First-principles data

P4mm BaTiO3(110) on Pbcm CaNb2O4(100) by r2SCAN+rVV10 → work of separation 0.924 J m-2, shortest interatomic distance across the interface 2.07 Å, dipole-induced potential shift at the interface -0.0228 eV
NdN(100) [Fm-3m]/CaSe(100) [Fm-3m] junction by r2SCAN+rVV10 with HSE06 band edges (remark: 4f levels left out) → valence band discontinuity ΔE_v (positive if higher in NdN) 0.834 eV, conduction band discontinuity ΔE_c (positive if higher in NdN) -1.52 eV
TiN(100) [Fm-3m] on PbI2(0001) [P6_3mc] [4H polytype] by r2SCAN+rVV10 → shortest interatomic distance across the interface 3.31 Å, dipole-induced potential shift at the interface -0.806 eV
Pnma YF3(010) on F-43m ZnS(110) by r2SCAN+rVV10 with HSE06 band edges → valence band discontinuity ΔE_v (positive if higher in YF3) -4.23 eV, conduction band discontinuity ΔE_c (positive if higher in YF3) 2.68 eV
RbTbSe2(0001) [R-3m] on WSe2(0001) [P6_3/mmc] by r2SCAN+rVV10 → work of separation 0.211 J m-2, shortest interatomic distance across the interface 3.46 Å, dipole-induced potential shift at the interface -1.79 eV
Fm-3m Au(100) on P4/nmm CaHBr(001) by r2SCAN+rVV10 → shortest interatomic distance across the interface 3.14 Å, dipole-induced potential shift at the interface 0.643 eV
Ti5Si3(0001) [P6_3/mcm] on HfO2(101) [P4_2/nmc] by r2SCAN+rVV10 (remark: this method failed a lab check: work of separation) → work of separation 2.03 J m-2
InOBr on GeS by r2SCAN+rVV10 → E_bind 12.1 meV/Å^2, interlayer spacing 3.34 Å, interface dipole (ID) -0.0718 eV
Tl(0001) [P6_3/mmc] on La2O2Se(0001) [P-3m1] by r2SCAN+rVV10 (remark: this method failed a lab check: work of separation) → work of separation 0.511 J m-2
2D heterostructure SnSe2/MoS2 by HSE06 with r2SCAN's spin-orbit shift → calculated band gap E_g of MoS2 2.07 eV, calculated band gap E_g of SnSe2 1.45 eV
ThN(111) [Fm-3m] on PbO(100) [Pbcm] by r2SCAN+rVV10 (remark: this method failed a lab check: work of separation) → work of separation 0.747 J m-2
TiSi2(111) [Fddd] on Pd4Se(110) [P-42_1c] by r2SCAN+rVV10 → work of separation 4.07 J m-2, shortest interatomic distance across the interface 2.33 Å, work function difference (TiSi2 minus Pd4Se) -0.107 eV
NiTe2(0001) [P-3m1] on Au(111) [Fm-3m] by r2SCAN+rVV10 → work of separation 1.21 J m-2, shortest interatomic distance across the interface 2.76 Å, work function difference (NiTe2 minus Au) -0.567 eV
CaZn2P2 (space group P-3m1) by HSE06 with spin-orbit coupling where it matters, averaged at 300 K, over all directions → average effective mass of holes with the HSE06 hybrid functional 0.43 m_e
AgYTe2(001) [P-42_1m]/Si2N2O(110) [Cmc2_1] junction by r2SCAN+rVV10 with HSE06 band edges → valence band discontinuity ΔE_v (positive if higher in AgYTe2) 1.42 eV, conduction band discontinuity ΔE_c (positive if higher in AgYTe2) -3.79 eV
HgCdTe2(100) [P-4m2] [zincblende (110)] on LaGaO3(100) [Pnma] by r2SCAN+rVV10 → work of separation 0.616 J m-2, shortest interatomic distance across the interface 2.22 Å, dipole-induced potential shift at the interface 0.0638 eV
V3B4(110) [Immm] on MgTa2O6(100) [P4_2/mnm] by r2SCAN+rVV10 → shortest interatomic distance across the interface 1.52 Å, dipole-induced potential shift at the interface -0.819 eV
Ir(100) [Fm-3m] on Ba2MgWO6(100) [Fm-3m] by r2SCAN+rVV10 → shortest interatomic distance across the interface 2.08 Å, dipole-induced potential shift at the interface 1.43 eV
In(001) [I4/mmm] on ThP(100) [Fm-3m] by r2SCAN+rVV10 → work of separation 1.14 J m-2, shortest interatomic distance across the interface 3.36 Å, work function difference (In minus ThP) 1.22 eV
Ba2Nb5O9(001) [P4/mmm] on AlSb(110) [F-43m] by r2SCAN+rVV10 → shortest interatomic distance across the interface 3.43 Å, dipole-induced potential shift at the interface -2.33 eV
HfS2(0001) [P-3m1]/TeO3(0001) [R-3c] junction by r2SCAN+rVV10 with HSE06 band edges → valence band discontinuity ΔE_v (positive if higher in HfS2) 2.24 eV, conduction band discontinuity ΔE_c (positive if higher in HfS2) 0.937 eV
Pt(110) [Fm-3m] on NaInSe2(10-14) [R-3m] by r2SCAN+rVV10 (remark: this method failed a lab check: work of separation) → work of separation 1.91 J m-2
amorphous SiO2/HfO2 with an oxide layer of 75% Nb and 25% Y by DFT-r2SCAN (remark: a learned potential made the glass) → shift in threshold voltage -0.268 V, extra thickness 3.16 Å, energy per cation relative to the crystalline oxide -0.033 eV
GeBi2Te4 on SnS2 by r2SCAN+rVV10 → E_bind 13.5 meV/Å^2, interlayer spacing 3.49 Å, interface dipole (ID) -0.182 eV
FePt(100) [P4/mmm] on GaP(110) [F-43m] by r2SCAN+rVV10 (remark: this method failed a lab check: work of separation) → work of separation 2.66 J m-2
Pd13Te3(110) [Fd-3m] on CdZnTe2(100) [P-4m2] [zincblende (110)] by r2SCAN+rVV10 (remark: this method failed a lab check: work of separation) → work of separation 1.48 J m-2
Li4Ta3NbO12 (space group #146) by DFT-r2SCAN → optical dielectric constant calculated with r2SCAN 4.72
2D heterostructure GaS/CdI2 by r2SCAN+rVV10 with HSE06 band edges → conduction band discontinuity ΔE_c (positive if higher in GaS) 0.0248 eV
2D heterostructure PtSeS/MoTe2 by r2SCAN+rVV10 → E_bind 16.3 meV/Å^2, interlayer spacing 3.56 Å, interface dipole (ID) 0.261 eV
CuAl(001) [C2/m] on Ba2In2O5(100) [Ima2] by r2SCAN+rVV10 (remark: this method failed a lab check: work of separation) → work of separation 2.23 J m-2
ZnWO4(010) [P2/c] on MgWO4(010) [P2/c] by r2SCAN+rVV10 → work of separation 1.54 J m-2, shortest interatomic distance across the interface 2.14 Å, dipole-induced potential shift at the interface 0.251 eV
Ti3O(0001) [P-31c] on MgS(100) [Fm-3m] by r2SCAN+rVV10 → shortest interatomic distance across the interface 2.63 Å, dipole-induced potential shift at the interface 2.46 eV